r2SCAN, against HSE06's band edges predicts that Zr(Nb) in Cl6NbRb in C2/c has a donor transition level below the conduction band minimum of 2.67 eV, a defect acceptor level above the valence band edge of 1.12 eV and an energy separation between the deepest defect level and the nearest band edge of 1.12 eV.
r2SCAN+rVV10 predicts that Hf2Mg (0001) in P-3m1 has a surface formation energy of 1.10 J m⁻².
r2SCAN predicts that BaAlO(BO3) in Cccm has a density of 3.60 g cm⁻³, a decomposition energy (negative if stable) of 13 meV per atom and a cohesive energy of 6.41 eV atom⁻¹.
r2SCAN predicts that CaCeBi2O6 in P-1 has an E_f of -2.37 eV atom⁻¹.